DFT results

Crystal & Symmetry & Theory & Result \\
\hline
AlNbO4(110) surface & I4_1md, #109 & DFT (r2SCAN) & E_ad (intact H2, r2SCAN) -0.20 eV \\
Ba2LuBO2N2 & C2/m & DFT (r2SCAN) & net magnetic moment μ 0.00 Bohr magnetons per atom \\
Tc3Al5B & Cmcm, #63 & DFT (r2SCAN) & mean atomic volume 13.2 A^3/atom \\
NiPd2Pt2(103) surface & I4/mmm, #139 & DFT (r2SCAN) & vacuum work function 5.03 eV \\
Na2Lu4Si8PN17 & Cm & DFT (r2SCAN) & mean atomic volume 11.7 A^3/atom \\
CuBSe2 & Pna2_1, #33 & HSE06+D3 & net magnetic moment μ 0.00 Bohr magnetons per atom \\
NiRhIr2Pt2 & P2/m, #10 & DFT (LDA) & mean atomic volume 13.5 A^3/atom \\
K4ZnSe3 & P2_1/m, #11 & r²SCAN+rVV10 & net magnetic moment μ 0.00 Bohr magnetons per atom \\
ordered InAs0.125P0.875 & F-43m, #216 & r²SCAN+rVV10 & bulk elastic modulus 69 GPa \\
Al3GeTe2 & P3m1, #156 & DFT (r2SCAN) & calculated band gap 0.00 eV \\
La2HfTe4S & Pbam, #55 & r²SCAN+rVV10 & mean atomic volume 29.4 A^3/atom \\
Ta3Ru4Cu2 & I4/mmm & DFT (r2SCAN) & mean atomic volume 14.7 A^3/atom \\
ZnB2O4 & C2/c & DFT (r2SCAN) & bulk elastic modulus 136 GPa \\
Rb3SrIO6 & R3, #146 & DFT (r2SCAN) & crystallographic density D_x 4.47 g/cc; energy relative to the most stable decomposition products 7 meV atom⁻¹; atomization energy per atom 3.61 eV/atom \\
Ga(SO4)F & C2/c & r²SCAN+rVV10, averaged at 300 K & average hole effective mass 3.49 m_e \\
Fe8SnSe18 & P21/c & r²SCAN+rVV10 & mean atomic volume 17.2 A^3/atom \\